Q: What does ωB97M-V/SMD//B3LYP-D4 give for Si–Si bond scission by HF2⁻ in water for the silicon model cluster SiF3–Si(OH)3 (explicit solvation by 3 further H2O, 1 mol dm⁻³ etchant, by an associative mechanism) (remark: this method missed its lab check; in ωB97M-V/SMD it lies below a neighboring minimum, so is no barrier from that side)?
A: The activation free energy from the separated reactants to the first transition state (Si–F bond formation) at 25 °C is -0.9 kJ mol⁻¹.

Task: estimate the ωB97M-V/C-PCM//B3LYP-D4 result for hydrolysis of Si(OSiH3)(OH)2–OH (a cluster mimicking SiO2) at the Si–O bond promoted by H3PO4(aq) (explicit solvation by 3 further H2O, 1 mol dm⁻³ etchant, by an associative mechanism) (remark: this method missed its lab check; in ωB97M-V/SMD it lies below a neighboring minimum, so is no barrier from that side).
Answer: Gibbs energy of activation for TS1 measured from the separated reactants (Si-O formation and H transfer, 25 °C) 67.4 kJ mol⁻¹ and Gibbs free energy of TS2 (Si–O bond cleavage with 2 H transfers) relative to the separated reactants at 25 °C 85.9 kJ mol⁻¹

Task: estimate the PBE0-D3(BJ)/SMD//B3LYP-D4 result for the reaction Hf(OH)3-OHf(OH)3 + CH3COOH (aq, Hf-O cleavage, HfO2 cluster model) (3 additional explicit H₂O, etchant at 1 mol L⁻¹, path starting with binding of the new group at the metal center) (remark: this method missed its lab check; includes the metal's uptake of water; the metal may hold too few waters; forms with a further bridge, which can be much lower, were left out).
Answer: activation free energy from the separated reactants to the first transition state (Hf–O bond formation) at 25 °C -63.8 kJ mol⁻¹

Task: estimate the PBE0-D3(BJ)/SMD//B3LYP-D4 result for the aqueous cleavage of the Si-Si bond of SiF3-SiF3 (a cluster model of silicon) by HF2⁻ (3 further explicit waters, etchant at 1 mol/L, associative path) (remark: this method missed its lab check; no saddle was found, so a constrained structure stands in for it).
Answer: activation free energy from the separated reactants to the first transition state (Si–F bond formation) at 25 °C -6.7 kJ mol⁻¹

Q: What does LC-ωPBE-D3(BJ)/SMD//B3LYP-D4 give for the aqueous cleavage of the Si-C bond of SiF3-CH2SiH3 (a cluster model of SiC or SiCO) by OH⁻ with N(CH3)4⁺ (associative route in 1 M pre-associated etchant with 3 extra explicit solvent waters) (remark: this method missed its lab check; no saddle was found, so a constrained structure stands in for it)?
A: The Gibbs energy of activation for TS1 measured from the separated reactants (Si-O formation and H transfer, 25 °C) is 33.8 kJ mol⁻¹.

Q: What does r2SCAN-D4/SMD//B3LYP-D4 give for the aqueous oxidation of the Ga-N bond of Ga(OH)2(H2O)-NH2 (a cluster model of GaN) by H2O2 (3 further explicit waters, etchant at 1 mol/L, multistep oxidation) (remark: this method missed its lab check; includes the metal's uptake of water; the metal may hold too few waters)?
A: The free energy of activation from the separated reactants to the first transition state at 25 °C (Ga–O bond formation with 2 hydrogen transfers) is 32.2 kJ mol⁻¹.

Q: What does PBE0-D3(BJ)/SMD//B3LYP-D4 give for the aqueous cleavage of the Ge-Ge bond of GeH(GeH3)2-GeH3 (a cluster model of germanium) by water (helped by H3PO4) (3 further explicit waters, etchant at 1 mol/L, direct path with no adduct) (remark: this method missed its lab check; no saddle was found, so a constrained structure stands in for it)?
A: The Gibbs energy at 25 °C of transition state 1 (Ge–O formation with Ge–Ge scission) with respect to the infinitely separated reactants is 187.4 kJ mol⁻¹.

Q: What does PBE0-D3(BJ)/SMD//B3LYP-D4 give for the aqueous cleavage of the Ge-Ge bond of Ge(OH)-Ge at a corner of a ten-atom cage cut from germanium and capped with H, as on a (111) face (a cluster model of germanium) by F⁻ (1 M etchant, +3 explicit H2O, direct reaction, no adduct formed) (remark: this method missed its lab check; no saddle was found, so a constrained structure stands in for it)?
A: The Gibbs energy at 25 °C of transition state 1 (Ge–F formation with Ge–Ge scission) with respect to the infinitely separated reactants is 120.0 kJ mol⁻¹.